Hf5ZnSb3 (P63/mcm): theory against experiment

### Lattice constant a
| source | value | notes |
|---|---|---|
| r2SCAN meta-GGA | 8.564 Å | calculated |
| expt. | 8.514 Å | Hf5Sn3Cu type |

### Lattice constant c
| source | value | notes |
|---|---|---|
| r2SCAN meta-GGA | 5.74 Å | calculated |
| expt. | 5.747 Å | Hf5Sn3Cu type |